| Compound | Symmetry | Method | Electron effective mass m* [m_0] |
|---|---|---|---|
| KNd(CO₃)₂ | Pmn2₁ | DFT (r2SCAN) | 2.10 |